First-principles data

Q: What does r2SCAN+rVV10 give for a top Y atom (originally bonded to 3 O and 3 F) on fluorinated bixbyite Y2O3(111) with 3.1 F/nm² (surface area of 1.94 nm² per cell)?
A: The Bader partial charge on the yttrium atom is 2.26 e and the minimum bond length of the Y atom to the surface is 2.19 Å.